Calculated properties

transformation of S(O)2(OH)(OOH) plus Ge(GeH3)4 into H2SO4 plus Ge(GeH3)3(OGeH3) under aqueous conditions, undissociated molecules at 1 mol/L in pure water, no explicit solvent; LC-ωPBE-D3(BJ)/SMD//B3LYP-D4 (remark: checked against only a few measurements); Gibbs energy of reaction at 25 °C: -351.3 kJ/mol
atomic F adsorbed on Rh(100); detailed balance with unit sticking on r²SCAN+rVV10//rev-vdW-DF2 (remark: the same calculation in rev-vdW-DF2 missed its lab check on binding energies); log10 of the desorption rate constant in s⁻¹ (200 °C): -27.6; log10 of the desorption rate constant in s⁻¹ (300 °C): -20.3; log10 of the desorption rate constant in s⁻¹ (400 °C): -15.2
a shorted capacitor of wurtzite Ga0.67Sc0.33N (0001) between Pd(111) electrodes, 8 cation planes thick, ordered alloy with zigzag chains of the rarer cation, fcc Pd strained to fit the film, abrupt single-domain model; PBEsol on r²SCAN+rVV10 geometries (remark: the same calculation in r2SCAN+rVV10 missed its lab check; includes any change in the interface's bonding); change in the electron barrier on polarization switching (pointing away from the electrode minus toward it): 0.15 eV
epitaxial Al0.25Ga0.75N constrained to the in-plane lattice of its GaN(0001) substrate, Ga atom (bonded to 4 N at 1.93 to 1.96 Å; 2.4 Å from the defect's centre; 3.5 Å into the GaN from the interface at the Ga face (0001) of GaN) at interstitial H (charge +1; 5.0 Å into the GaN from the interface at the Ga face (0001) of GaN) in a stack; HSE06 ΔSCF (remark: atoms' shifts narrowly missed their lab check; one small model of the interface; the alloy is an ordered stand-in); core-level Ga 2p binding-energy shift (relative to the same atom without the defect): 0.42 eV
bare AlN(10-10) surface, C atom (in C2H6N; bonded to 3 H and N; C-N 1.42 Å) of the adsorbed product of the step Ti(NMe2)4 → Ti(NMe2)3* + NMe2*, coverage 1.08 per nm²; r²SCAN ΔSCF on r²SCAN+rVV10 geometries (remark: its lab check passed, but had no case like this; the product may have lower forms); core-level C 1s binding energy (from the vacuum level of the adsorbate-free surface, calibrated to one measured line): 290.58 eV
wurtzite gallium nitride [P63mc, No. 186], Vac_Ga–O_N, net spin 1 μB at charge -1 and 0 μB at charge -2; HSE06 hybrid DFT (remark: such values missed their lab check); relaxation energy (charge -1, from the geometry of charge -2): 0.56 eV; Huang Rhys factor (charge -1, from the geometry of charge -2): 13; effective phonon energy (charge -1, along the -1/-2 configuration coordinate): 36 meV; relaxation energy (charge -2, from the geometry of charge -1): 0.66 eV; Huang Rhys factor (charge -2, from the geometry of charge -1): 15; effective phonon energy (charge -2, along the -1/-2 configuration coordinate): 40 meV
gas-phase DEA pathway of Ni(O2CH)2 with Ni(O2CH)⁻ as the ionic fragment and O2CH as the neutral fragment; CCSD(T)//ωB97X-D3(BJ) (remark: not checked against measurements; a ground state's spin is unsure); thermochemical threshold energy at 0 K: 3.75 eV
the aqueous cleavage of the Al-N bond of AlCl2(H2O)-NHAl(OH)2(H2O) (a cluster model of AlN) by OH⁻, 3 further explicit waters, etchant at 1 mol/L, hydrolysis; LC-ωPBE-D3(BJ)/SMD//B3LYP-D4 (remark: this method missed its lab check; the change with temperature is unreliable; the metal has fewer neighbors than in many solids, so may react far more easily than its film; the metal may hold too few waters; ωB97M-V's barriers on metals are below measured ones; forms with a further bridge, which can be much lower, were left out); log10 of the Eyring rate per bond in s⁻¹ (80 °C, 1 mol/L of etchant): 7.1
Si0.5Ge0.5(100)-(2×1), with one Cl on each dimer atom, one impact of a neutral 50 eV Ar atom, incident at 75° from the normal, on a line that passes 1.85 Å from Cl 1.9 Å above the top and 1.08 Å from Cl 2.0 Å above the top, slab at 0 K; r²SCAN molecular dynamics (remark: one trajectory, not a mean); greatest depth of the Ar (below the host's highest atom, negative above it): -2.85 Å; closest approach of the projectile to any Cl atom: 1.87 Å; greatest recoil energy of any of the slab's Si atoms: 0.87 eV; greatest recoil energy of any of the slab's Ge atoms: 1.28 eV; greatest recoil energy of any of the slab's Cl atoms: 3.53 eV
gaseous NbCl4(OtBu)⁺, doublet, cation of: (tert-butoxo)tetrachloroniobium; ωB97X-D3(BJ) (remark: the ion is at best metastable); Hirshfeld charge on the Nb atom: 0.83 e; least positive Hirshfeld charge on one Cl atom: -0.06 e; most positive Hirshfeld charge on one Cl atom: 0.04 e; Hirshfeld charge on the tert-butoxo ligand: 0.22 e; Hirshfeld spin population on the Nb atom: 0.01; lowest Hirshfeld spin population on one Cl atom: 0.00
PF3* on Al-terminated NiAl(100); optB88-vdW//rev-vdW-DF2 (remark: the same calculation in rev-vdW-DF2 missed its lab check on binding energies); harmonic free energy of adsorption at 10 Pa (200 °C): -1.21 eV; harmonic free energy of adsorption at 10 Pa (300 °C): -0.97 eV; harmonic free energy of adsorption at 10 Pa (400 °C): -0.73 eV
gaseous Pt(NH2)2(CO)2; ωB97X-D3(BJ); dipole moment: 2.11 D
amorphous In-Ga oxide (In:Ga = 1:2), O atom (neighbours Ga at 1.82 Å (which has 4 O), In at 2.06 Å (5 O), In at 2.12 Å (6 O)), defect-free, quenched sample 6, 1 eV broadening, energy scale calibrated to ZnO's measured peak; r²SCAN with half a core hole (remark: not checked against measurements; a learned potential made the glass); peak cross-section of the O K-edge absorption (1st of 2 peaks): 1.03 Mb; peak cross-section of the O K-edge absorption (2nd of 2 peaks): 1.08 Mb
bare Si(100) in the p(2×2) buckled-dimer reconstruction, Ta atom (in C12H29N3Ta; bonded to 3 N, and to Si of the surface) of reacted Ta(NtBu)(NEt2)3 (split into C12H29N3Ta (on Si) and C4H10N (on Si)), coverage 0.42 per nm²; PBEsol ΔSCF on r²SCAN+rVV10 geometries (remark: not checked against measurements; other products may be lower; less sure, as electrons probably drifted into a level that the hole pulls down; less sure for a transition metal in a compound); core-level Ta 4f7/2 binding-energy shift (relative to Ta bonded to 4 N in gaseous Ta(NtBu)(NEt2)3): 0.62 eV
intermediate in the aqueous cleavage of the Si-C bond of Si(OH)2-CH2 in the ring Si(OH)2CH2(SiH2CH2) (a cluster model of SiC or SiCO) by F⁻, 3 further explicit waters, etchant at 1 mol/L, associative path; at this point: adduct; B3LYP-D4/C-PCM; Si-C distance (bond to the leaving group): 1.973 Å; Si-F distance (new bond): 1.843 Å; angle between the new bond and the bond to the leaving group: 180 degrees
a-In–Ga–Zn–O with cation ratio In:Ga:Zn = 1:2:1, Ga atom (bonded to 4 O; 3.53 Å from the defect) at interstitial H (charge +1; as a hydroxyl; nearest metals Ga at 2.5 Å, In at 2.7 Å, In at 3.0 Å, Zn at 3.0 Å and Ga at 3.1 Å); r2SCAN meta-GGA (remark: such values missed their lab check; a learned potential made the glass); quadrupole coupling C_Q of ⁷¹Ga: 8.5 MHz; field-gradient asymmetry η: 0.32
antipolar orthorhombic (Pbca) HfO2 with La on 6.25% of the cation sites and Ta on 6.25% of the cation sites, clamped to the polar phase's (001) plane at +2% biaxial strain, in its own lowest orientation, one quasi-random Hf28La2Ta2O64 cell; r²SCAN+rVV10 (remark: not checked against measurements); shortest edge of the pseudocubic cell: 4.950 Å; middle edge of the pseudocubic cell: 5.159 Å; longest edge of the pseudocubic cell: 5.360 Å
gaseous IrCp(C2Me2)(CO), name: (2-butyne)(carbonyl)(cyclopentadienyl)iridium; binary-encounter-Bethe (BEB) theory on G0W0 levels//ωB97X-D3(BJ) (remark: not checked against measurements); peak total electron-impact ionization cross section: 33.8 Å²; electron energy at the peak of the ionization cross section: 72 eV
isolated H adatom on siloxane-terminated α-quartz SiO2(0001); transition-state theory on PBEsol (remark: the same calculation in r2SCAN+rVV10 missed its lab check on barriers; the search for paths was incomplete; the prefactor is assumed, and may be tenfold off; only a scale, as the barrier is under 3 kT); rate per path of hopping in the easiest direction (25 °C): 5.7e+12 s⁻¹; rate per path of hopping in the easiest direction (100 °C): 7.3e+12 s⁻¹; rate per path of hopping in the easiest direction (250 °C): 1e+13 s⁻¹; rate per path of hopping in the easiest direction (400 °C): 1.4e+13 s⁻¹
adsorbed SiH3N(CH3)2 on iPr-amd-precovered (1.3 nm⁻²) Ni/Si-terminated NiSi(111), 1.54 nm² cell, iPr-amd: N,N'-diisopropylacetamidinate; rev-vdW-DF2 (remark: an adsorbed state may be short-lived); net Bader charge on the adsorbate: -0.09 e; work function change on adsorption: -0.40 eV; highest harmonic wavenumber of the adsorbate: 3015 cm-1
amorphous indium-gallium oxide (1:5 In:Ga), Ga atom (bonded to 5 O at 1.84 to 2.28 Å), defect-free, quenched sample 7; HSE06 on r²SCAN geometries (remark: such values missed their lab check; a learned potential made the glass); quadrupole coupling C_Q of ⁷¹Ga: -26.4 MHz
single Pd adatom on a freestanding 1T-HfSe2 monolayer; HSE06 hybrid DFT (remark: not checked against measurements); binding energy of the free neutral atom to the sheet (positive if bound): 2.71 eV
gas-phase dissociative ionization e⁻ + IrCp(CO)(thf) → Ir(CO)(thf) + Cp⁺ + 2 e⁻, thf: tetrahydrofuran; r²SCAN-D4//ωB97X-D3(BJ) (remark: not checked against measurements); thermochemical threshold energy at 0 K: 10.96 eV
(2×1)-reconstructed Ge(100) surface with each dimer atom capped by a single F, etch step (*Ge)GeF3 + HCl(g) → *GeH + GeClF3(g) (HCl breaking the last Ge-Ge back bond; once the site has reacted with 2 F2), 1.28 nm² cell; HSE06-D3(BJ)//r²SCAN+rVV10 (remark: not checked against measurements; a better way to the gas may need less; may include the relief of strain in an etched pit; other bonds change too); desorption energy of the gaseous product: 0.56 eV